DFT results

ωB97X-D3(BJ) run on protolytic elimination of HF from Ti(OH)₃F + H₂O to form Ti(OH)₄ in the gas phase finished: activation entropy at 298 K and 1 bar (from separated reactants, singlet path) = -157.8 J/(mol K), zero-point contribution to the activation enthalpy (from separated reactants, singlet path) = 2.4 kJ/mol